Calculated properties

Formula, Case, Method, Remark, Binding energy Eb of the zirconium 3d5/2 level with respect to the vacuum level of the surface without adsorbates (calibrated to one measured line) [eV]
monoclinic ZrO2(-111) hydroxylated to 4.5 bridged OH groups/nm², "surface Zr atom (bonded to 6 O, and to Cl of the adsorbate; 1.5 Å below the adsorbate-free surface's top heavy atom; one of 2 alike) beside intact adsorbed AlCl3, adsorbate coverage of 0.75 per nm²", r2SCAN ΔSCF on r2SCAN+rVV10 geometries, "its lab check passed, but had no case like this; its calibration, in a metal, may not carry over; a bond of the surface opens; less sure for a transition metal in a compound", 186.16